First-principles data

We ran PBE0-D3(BJ)//ωB97X-D3(BJ) on gaseous WS3 (name: tungsten trisulfide) (remark: not checked against measurements) and found that its vertical IP is 8.83 eV, its adiabatic ionization energy is 8.68 eV, its EA_vert is 3.31 eV and its EA (adiabatic) is 3.67 eV.
We ran r²SCAN+rVV10//rev-vdW-DF2 on CNH(ads) → CN(ads) + H(ads) on Si-terminated CoSi2(111) (remark: not checked against measurements) and found that its ΔE_rxn (species adsorbed separately) is -0.09 eV.
When the dissociation of SiH2Cl2* into SiH2Cl* and Cl* on the Si-terminated C54 TiSi2(111) surface precovered with 8.8 Br atoms/nm² (supercell area of 1.36 nm²) is calculated with harmonic transition-state theory on r²SCAN+rVV10//rev-vdW-DF2 (remark: the same calculation in rev-vdW-DF2 missed its lab check on clean surfaces' barriers; the surface itself rearranges; the layer rearranges into a lower form than its reference; the layer has a lower arrangement that the search missed; counts from the reactant's rearranged layer; the top may be too high, as its layer is in a higher form than the reactant's; the search may have missed a lower arrangement of the layer; may include a further rebuilding of the surface; the layer is metastable; only an estimate, as no saddle converged), the log10 k_fwd (s⁻¹) at 200 °C is -23.3, the log10 k_fwd (s⁻¹) at 300 °C is -17.2 and the log10 k_fwd (s⁻¹) at 400 °C is -13.0.
We ran LC-ωPBE-D3(BJ)/SMD//B3LYP-D4 on H2O2-mediated Hf–O bond scission in the HfO2 model cluster Hf(OH)2F-OHf(OH)3 in water without cleavage of the etchant's O–O bond (microsolvated by 3 extra waters, 1 mol/L etchant, metal binds the entering ligand first) (remark: this method missed its lab check; includes the metal's uptake of water; the metal may hold too few waters; forms with a further bridge, which can be much lower, were left out) and found that its relative free energy ΔG of the Hf–O bond-breaking transition state TS5 at 25 °C (separated reactants taken as zero) is -58.4 kJ/mol and its ΔG of the product complex vs. separated reactants (25 °C) is -64.7 kJ/mol.
When one extra H2O molecule (intact or dissociated into two OH groups) in amorphous In-Ga-Zn-O (In:Ga:Zn = 3:2:1) (at a site beside a void where it rests at charge 0 as two hydroxyls, with O bonded to Ga at 1.85 Å, In at 2.07 Å, and O bonded to Ga at 1.98 Å, In at 2.22 Å, In at 2.53 Å) is calculated with r2SCAN (remark: a learned potential made the glass; not checked against measurements, and a related check on crystals missed; one site in one model), the energy change on splitting the molecule into two hydroxyl groups is -0.53 eV.
When a Zn atom (bonded to 4 O at 1.92 to 2.00 Å) in amorphous InGaZnO4 quenched at 270 K/ps (quenched sample no. 7, free of defects) is calculated with r²SCAN with semicore states (remark: such values missed their lab check; a learned potential made the glass; the sign means little, as η is near 1), the ⁶⁷Zn quadrupolar coupling constant C_Q is -14.4 MHz.
When Ti3AlC2 (P63/mmc) (r2SCAN structure) is calculated with HSE06 + Boltzmann transport with a constant mean free path (remark: not checked against measurements), the transverse orbital magnetoresistance Δρ/ρ at Bλ = 100 T nm (averaged over three axes) is 2.8 %, the transverse orbital magnetoresistance Δρ/ρ at Bλ = 1000 T nm (averaged over three axes) is 58 %, the three-axis-averaged longitudinal orbital magnetoresistance at Bλ = 100 T·nm is 1.1 % and the three-axis-averaged longitudinal orbital magnetoresistance at Bλ = 1000 T·nm is 15 %.
We ran r²SCAN+rVV10//rev-vdW-DF2 on the elementary step MoO2(NH)* → MoO(NH)* + O* on β-Mo2N(001) (Mo/N termination) (remark: this method puts whole depositions too far uphill) and found that its ΔE_rxn (species adsorbed separately) is 0.23 eV.
We ran PBEsol on a cluster of 4 Rh atoms on the bare monoclinic HfO2(-111) surface (unreacted on the surface) (remark: the same calculation in r2SCAN+rVV10 missed its lab check) and found that its energy of the heaped or upright form less the flat-lying form is -0.82 eV.
We ran r2SCAN on an O atom (bonded to 3 In and 1 Zn; 3.88 Å from the defect) at an O vacancy holding one H (charge -1; as H on metal; the missing O was bonded to 1 In, 1 Ga and 2 Zn; nearest metals Zn at 1.4 Å, Ga at 1.6 Å, Zn at 2.3 Å, In at 2.4 Å and Ga at 3.4 Å) in a-InGaZnO (In:Ga:Zn = 1:3:2) (remark: such values missed their lab check; a learned potential made the glass; it may ionize in a larger cell; metals trap two of the electrons, and in HSE06 such forms are almost never as stable as charge +1) and found that its NQCC C_Q for ¹⁷O is 1.64 MHz and its electric-field-gradient (EFG) asymmetry η is 0.43.
When SiH4 on clean hexagonal La2O3(0001) (not dissociated, surface concentration 0.83E14 cm-2) is calculated with RPA+rSE@PBEsol//r²SCAN+rVV10 (remark: not checked against measurements), the electronic adsorption energy ΔE_ads, exothermic negative is -0.41 eV.
We ran PBEsol (partly with r²SCAN force constants) + T-matrix and Boltzmann transport on Si-site Ti in β-silicon nitride (neutral defects at 1e20 cm⁻³) (remark: the same calculation in r2SCAN missed its lab check; this method makes the pure crystal's conductivity far too high) and found that its lattice thermal conductivity perpendicular to the c axis at 300 K is 67.6 W/mK and its lattice contribution to the thermal conductivity in the c direction at 300 K is 130 W/mK.
When the reaction [C4H9S]* + MoCl5 → Cl* + [C4H9S]MoCl4* at a full inhibitor layer of butanethiol (bound by BuSH → C4H9S* + ½ H2; 5.6 per nm²) on bare TiN(100) (1.78 nm² cell, gas at 10 Pa) is calculated with transition-state theory on r²SCAN+rVV10 (remark: not checked against measurements; from a constrained structure, not a true saddle; in the adsorbed product the ligand only bridges to the surface; other bonds change too; the reference layer relaxed to a lower form; the top may be a constrained point on the way into the layer; with estimated vibrations), the log10 of the rate constant of the reverse reaction in s⁻¹ at 400 °C is 6.3.
We ran r2SCAN on an O atom (bonded to 2 In and 2 Zn; 3.37 Å from the defect) at interstitial H (charge -1; as a hydroxyl; nearest metals Zn at 2.3 Å, Zn at 2.5 Å, Zn at 2.7 Å, In at 2.7 Å and In at 2.8 Å) in a-InGaZnO (In:Ga:Zn = 4:2:3) (remark: such values missed their lab check; a learned potential made the glass; it may ionize in a larger cell; metals trap two of the electrons, and in HSE06 such forms are almost never as stable as charge +1) and found that its NQCC C_Q for ¹⁷O is 2.81 MHz and its electric-field-gradient (EFG) asymmetry η is 0.87.
When GeH4 on hydroxylated α-Al2O3(0001) with 15.3 bridging OH per nm² (not dissociated, surface concentration 0.73E14 cm-2) is calculated with r²SCAN+rVV10, the shortest nonbonded Ge···O distance between adsorbate Ge and surface O is 3.10 angstrom and the largest Ge-H bond length change upon adsorption is 0.009 angstrom.
We ran PBEsol ΔSCF on r²SCAN geometries on an O atom (bonded to 5 Hf at 2.24 to 2.70 Å; 4.3 Å into the amorphous HfO2 from the electrode's outer plane) in a stack of amorphous HfO2 between TaN(001) electrodes (remark: atoms' shifts narrowly missed their lab check; one small model of the interface; the oxide's binding energies are probably too high) and found that its Fermi-level-referenced O 1s binding energy (calibrated with one measured line) is 531.45 eV.
We ran r²SCAN+rVV10 on one H2O molecule in fluorosilicate glass (SiOF) with 7% F (modelled as Si36F8O68) (at one cell's bottleneck, in a ring of 8 Si and 8 O atoms, centred 1.72 Å from the nearest atom of the undisturbed glass, closest contact H to F 1.91 Å, at the transition state) (remark: the glass is a bond-switching model) and found that its total Bader charge of the molecule is 0.00 e, its r_max (longest bond in the molecule) is 0.967 angstrom, its largest single-atom displacement of the glass network is 1.15 angstrom and its strain energy of the glass network is 0.50 eV.
We ran r²SCAN with semicore states on an In atom (bonded to 5 O at 2.08 to 2.21 Å) in amorphous oxide of In and Zn in the atomic ratio 2:1 (quenched sample no. 2, free of defects) (remark: such values missed their lab check, which had only other elements; a learned potential made the glass) and found that its C_Q(¹¹⁵In) is 243 MHz.
When AlHCl(a) → AlH(a) + Cl(a) on the Al-terminated (001) face of θ-CuAl2 is calculated with harmonic transition-state theory on optB88-vdW//rev-vdW-DF2 (remark: the same calculation in rev-vdW-DF2 missed its lab check on barriers), the log10 k_fwd (s⁻¹) at 200 °C is 7.6, the log10 k_fwd (s⁻¹) at 300 °C is 8.4, the log10 k_fwd (s⁻¹) at 400 °C is 9.0 and the lg(k_rev/s⁻¹) at 300 °C, site-normalised, unit coverages is 8.9.
We ran r²SCAN+rVV10 on the reaction Si-CH3 + HBr → Si-Br + CH4 of one molecule with one Si-CH3 bond in a-SiCN:H with 39 at.% H (modeled as Si36N22C28H54) (pre-reactive complex, single site picked for low TS energy, d(Si–C) = 1.88 Å, attacked Si coordination 1 N + 3 C, leaving C coordination 3 H + 1 Si, angles to the bond at C = 106°, 112°, 116°) (remark: the glass is a bond-switching model) and found that its r(Si_attacked–C_leaving) is 1.89 angstrom, its internuclear distance r between the attacked silicon and the bromine of the attacking molecule is 3.78 angstrom, its distance between the attacking molecule's bromine and the transferring hydrogen is 1.43 angstrom and its r(leaving C···transferred H) is 2.71 angstrom.
When the gas-phase reaction TiCl4 + H2 → TiHCl3 + HCl is calculated with CCSD(T)//PBE0-D3(BJ) (remark: not checked against measurements), the single-step enthalpy of the transition state relative to separated reactants at 298 K is 173.2 kJ/mol.
We ran DD-r²SCAN on the vacancy–vacancy complex (V_O–V_O) in monoclinic gallium(III) oxide (O sites with 3 Ga ligands, mean bond length 1.91 Å, and 3 Ga ligands, mean bond length 1.87 Å, net spin moment 1 μB when the charge is +1 and 0 μB when it is 0, metastable geometry at charge 0) (remark: one charge is never the lowest (negative U); one vibration describes it poorly; such values missed their lab check) and found that its Huang–Rhys factor on the q = +1 potential energy surface, starting from the q = 0 structure is 55, its ħω_eff, charge state q = +1, along the +1/0 configuration coordinate is 26 meV, its Huang–Rhys factor on the q = 0 potential energy surface, starting from the q = +1 structure is 48 and its ħω_eff, charge state q = 0, along the +1/0 configuration coordinate is 21 meV.
When CH3C(C)C(CH)CH3* dissociation to CH3C(C)C(C)CH3* + H* at the (0001) surface of ruthenium is calculated with RPBE//rev-vdW-DF2, the intrinsic activation energy of the surface step, from the adsorbed reactant is 0.30 eV.
When Ge1 Pd2 Y1 (Pnma, no. 62) (r2SCAN-relaxed structure, c < b < a) is calculated with HSE06 + Boltzmann transport with a constant mean free path (remark: not checked against measurements), the transverse orbital magnetoresistance Δρ/ρ at Bλ = 100 T nm (averaged over three axes) is 2.4 %, the transverse orbital magnetoresistance Δρ/ρ at Bλ = 1000 T nm (averaged over three axes) is 71 %, the three-axis-averaged longitudinal orbital magnetoresistance at Bλ = 100 T·nm is 0.84 % and the three-axis-averaged longitudinal orbital magnetoresistance at Bλ = 1000 T·nm is 14 %.